Simulation summary

Compound & Case & Functional & Remark & Result \\
\hline
organosilicate glass (SiCOH) with CH3/Si = 2/3 (Si$_{27}$C$_{18}$O$_{45}$H$_{54}$ model) & reaction Si-CH3 + H2O → Si-OH + CH4 of one molecule with one Si-CH3 bond, at one 1.84 Å bond picked as typical, with the attacked Si bonded to 3 O and 1 C, and the leaving C to 3 H and 1 Si at angles of 110°, 111° and 111° to the bond & transition-state theory on r²SCAN+rVV10 & not checked against measurements; the glass is a bond-switching model; no tunnelling or back reaction & log10 of the prefactor in s⁻¹ (including the zero-point term, 900 °C) 11.0 \\
hydrogenated amorphous silicon carbonitride (SiCN:H) with 39% H (modelled as Si36N22C28H54) & reaction Si-C + H2 → Si-H + H-C of one molecule with one Si-C bond, at one 1.92 Å bond picked for a low transition state, with the attacked Si bonded to 2 N and 2 C, and the leaving C to 1 H and 3 Si at angles of 93°, 102° and 146° to the bond & transition-state theory on r²SCAN+rVV10 & not checked against measurements; the glass is a bond-switching model; other bonds change too; no tunnelling or back reaction & log10 of the prefactor in s⁻¹ (including the zero-point term, 25 °C) 9.5; log10 of the rate constant in s⁻¹ (once the molecule is beside the bond, 400 °C) -4.6; log10 of the rate per bond in s⁻¹ (in equilibrium with the gas at 1 bar, 400 °C) -6.9; log10 of the prefactor in s⁻¹ (including the zero-point term, 400 °C) 9.4; log10 of the rate constant in s⁻¹ (once the molecule is beside the bond, 900 °C) 1.2; log10 of the rate per bond in s⁻¹ (in equilibrium with the gas at 1 bar, 900 °C) -1.1 \\